According to HSE, Zr$_2$Ti$_2$N$_3$ [#12] has a theoretical band gap of 0.00 eV.

At the r²SCAN level, an isolated sheet of HfSnS$_4$ shows a valence band maximum below the vacuum level of 7.07 eV.

At the HSE level, USSe [Pnma] shows a theoretical band gap of 0.00 eV.

At the rev-vdW-DF2 level, an isolated sheet of CoCl$_3$ [#148] (1 layer) shows a formation energy per atom of -0.76 eV/atom.

At the HSE level, a neutral nitrogen antisite on the carbon site in a sheet of CoC$_4$N$_2$H$_4$Cl$_2$ (26-atom cell) (remark: doubtful) shows a valence band maximum below the vacuum level of 5.58 eV.

According to HSE, a neutral S vacancy (2-fold site) in In2S3 [Cm] (35-atom cell) has a theoretical largest energy gap near the Fermi level of 2.337 eV and a theoretical gap between the highest occupied and lowest unoccupied levels of 2.337 eV. When undoped In2S3 (I41/amd) is measured, the band gap is 2.1 eV.

According to MS2, Sc$_4$SbAs$_3$O$_{12}$ [#160] (remark: doubtful: it includes the strain energy of another functional's geometry) has an alloy formation enthalpy from the R3m parent compounds ScAsO$_3$ and ScSbO$_3$ of 2.128 meV atom⁻¹.

At the HISS level, Au$_3$Cu$_{12}$Zn$_{10}$Ag$_2$ [#42] (middle pair) shows a density of states N(E) averaged over approximately E$_F$ ± 0.4 eV of 0.237 states/eV per atom.

According to r²SCAN, a (010)-oriented Y$_6$C$_2$PS$_3$ surface [#12] (11.3 Å film) has a mean NN distance of 2.492 angstrom, a slab thickness d between the centres of the outermost atoms of 9.729 angstrom and a minimum nearest-neighbour distance of 2.327 angstrom.

According to AM05, Sc4InSnC2 [P-6m2] has a theoretical band gap of 0.00 eV.

According to PET-OMAD-S (machine-learned potential), tin on the gallium site (site 3 of 6) in Ga$_6$PAs$_5$ [#6] (1 in 12) has a substitution energy E$_{sub}$ of 0.82 eV.

At the HSEsol level, Ga$_2$Al$_3$P$_3$Sb$_2$ [#44] shows a theoretical direct gap E$_g$,dir of 1.474 eV.

At the LDA level, a neutral tantalum self-interstitial in TaPt$_2$SSe$_5$ [#156] (36-atom cell) shows a density of states N(E) averaged over approximately E$_F$ ± 0.4 eV of 0.393 states/eV per atom.

According to HSE, a neutral hydrogen interstitial defect in Sr$_2$SnS$_3$Se [#40] (28-atom cell) has a greatest distance moved by any host atom of 0.729 angstrom.

According to r²SCAN, Ga substituting for Pt (next to 4 Al and 8 Pt) in ScPt6Al [P4/mmm] (1 in 24) has a density of states N(E) averaged over approximately E$_F$ ± 0.4 eV of 0.435 states/eV per atom.

At the HSE level, a (110)-oriented RbAg$_3$Te$_2$ surface [#12] (4.3 Å film) (remark: doubtful: it includes the strain energy of another functional's geometry) shows a γ$_{surf}$ of 0.22 J m-2.

According to rev-vdW-DF2, AlScSe3 [Cmc21] has a theoretical band gap of 0.87 eV.

According to r²SCAN, a (110)-oriented HfTiAg$_2$ surface [#99] (9.4 Å film) has a γ$_{surf}$ of 1.73 J m-2.

At the r2SCAN+SOC level, a neutral aluminum antisite on the hafnium site (6-fold site) in Hf$_2$Al$_2$Si$_2$C$_5$ [#160] (44-atom cell) shows a density of states N(E) averaged over approximately E$_F$ ± 0.4 eV of 0.120 states/eV per atom.

At the GGA-PBEsol level, Sr$_2$UCu$_2$S$_5$ [#12] shows a minimum nearest-neighbour distance of 2.280 angstrom.

According to GGA-PBEsol, a neutral platinum vacancy defect (next to 2 Pt, 8 Si and 4 W) in TiWPt$_2$Si$_4$ [#123] (32-atom cell, from the pure elements) has a defect formation enthalpy ΔH$_f$ of 1.96 eV.

According to HSE, a (110)-oriented Nb$_2$VMo surface [#216] (8.9 Å film) (remark: doubtful: it includes the strain energy of another functional's geometry) has a γ$_{surf}$ of 2.47 J m-2.

According to HSE, a (001)-oriented SrMoO$_4$ surface [#14] (3.5 Å film) has an E$_{vac}$ − E$_{CBM}$ of 2.25 eV.

According to r²SCAN, a neutral Ba vacancy in BaSn2O3 [Pnna] (24-atom cell, from the pure elements) has a defect formation enthalpy ΔH$_f$ of 6.97 eV.

At the r²SCAN level, hafnium on the zirconium site (8-fold site) in Zr$_5$GaSn$_3$ [#193] (1 in 20) shows a density of states N(E) averaged over approximately E$_F$ ± 0.4 eV of 0.595 states/eV per atom.

According to r²SCAN, bismuth on the iron site in FeGa$_3$ [#136] (1 in 8) (remark: doubtful) has a substitution energy E$_{sub}$ of 4.58 eV.

At the SevenNet-l3i5 (machine-learned potential) level, a neutral copper vacancy defect in RbNaCuP [#11] (32-atom cell, from the pure elements) (remark: doubtful: it relaxed to a cell whose proportions differ from the given one's by over 8%) shows a defect formation enthalpy ΔH$_f$ of 0.66 eV.

At the SevenNet-l3i5 (machine-learned potential) level, Sr$_2$CuO$_2$ClI [#107] shows a wavenumber of the lowest-lying optical phonon at the Brillouin zone centre (negative if imaginary) of 52.11 cm⁻¹.

According to r²SCAN, the (11-20) surface of corundum-type V2O3 [R-3c] (9.5 Å film) has a total magnetic moment per atom of 0.80 μB per atom.

At the r2SCAN+SOC level, cadmium on the gallium site (site 2 of 3) in Ca$_2$Ir$_3$ZnGa$_4$ [#115] (1 in 16) shows a substitution energy E$_{sub}$ of 1.43 eV.

According to r2SCAN+SOC, an isolated sheet of Pd$_5$BiSe$_2$ [#139] (1 layer) has a density of states N(E) averaged over approximately E$_F$ ± 0.2 eV of 0.549 states/eV per atom.

At the GGA-PBEsol level, Mn substituting for Fe in BaFe2Al9 [P6/mmm] (25% Mn) shows a density of states N(E) averaged over approximately E$_F$ ± 0.4 eV of 0.590 states/eV per atom, an electron spin polarization in an energy window around E$_F$ of -13.08 %, a total spin moment m$_s$ of the cell of 1.716 μ_B and a maximum local spin moment of 0.995 μ_B.